[r2SCAN] MnCoRu4Sn2 in P4/mmm: heat of formation = -0.04 eV per atom